Compound, Case, Method, Remark, Result
"clean (010) face of orthorhombic NiSi (Pnma, shortest axis b)", "Si atom (bonded to 2 H and 2 N, and to 2 Ni of the surface) of intact adsorbed SiH2(NHtBu)2, θ = 0.44 nm⁻²", RPBE ΔSCF on r2SCAN+rVV10 geometries, "not checked against measurements; the thin slab distorts; the surface is metastable, as it has a lower form", "core-level Si 2p3/2 binding-energy shift (relative to Si bonded to 2 H and 2 N in gaseous SiH2(NHtBu)2, after adding the adsorbate-free surface's work function) -0.45 eV"
amorphous indium zinc oxide with an atomic In:Zn ratio of 1:2, "Zn atom (bonded to 4 O; 2.79 Å from the defect) at interstitial H (charge +1; as a hydroxyl; nearest metals Zn at 2.4 Å, Zn at 2.5 Å, Zn at 2.6 Å, Zn at 2.7 Å and In at 2.7 Å)", r2SCAN, "not checked against measurements; a learned potential made the glass; without the cell's charged background, about 0.2 eV higher per unit of positive charge; with the core hole its sign may differ", initial-state Zn 1s binding-energy shift (relative to its element's mean in the defect-free film) 0.27 eV; initial-state Zn 1s binding-energy shift (relative to the same atom without the defect) 0.18 eV
reaction MoH2Cp2* → MoHCp2* + H* on Si-terminated tetragonal MoSi2(112) precovered with 7.3 H per nm², surface cell area 1.65 nm², r2SCAN+rVV10//rev-vdW-DF2, the same calculation in rev-vdW-DF2 missed its lab check on clean surfaces' barriers; the surface itself rearranges; any barrier to entering the layer is left out, energy of the transition state relative to the gas-phase reactant -0.85 eV
amorphous HfOF2, "reaction Hf* + 4 F* + CO(g) → Hf vacancy + HfF4(CO)(g) at a top Hf atom (originally bonded to 6 F), 1.39 nm² cell", r2SCAN+rVV10, not checked against measurements; one site of one small amorphous model, overall reaction energy per atom removed 2.59 eV